LAK on r²SCAN geometries predicts that a Ga atom (bonded to 4 O at 1.80 to 1.87 Å) in low-density a-InGaZnO$_4$ (ρ = 4.75 g/cm³) (non-defective cell, melt-quench realization 1) (remark: such values missed their lab check; a learned potential made the glass; the sign means little, as η is near 1) has a gallium-71 quadrupolar coupling C_Q of -12.1 MHz.
HSE06 ΔSCF on r²SCAN+rVV10 geometries predicts that an N atom (in C16H42N4Zr; bonded to H, 2 C and Zr) of reacted Zr(NEt2)4 (turned into C16H42N4Zr (with H2 from the slab, on O)) on (101) face of alpha-cristobalite SiO$_2$ carrying 4.9 hydroxyls per square nanometre as single silanols (adsorbate coverage of 0.61 per nm²) (remark: not checked against measurements; other products may be lower) has a core-level N 1s binding-energy shift (relative to N bonded to 2 C and Zr in gaseous Zr(NEt2)4) of 3.20 eV.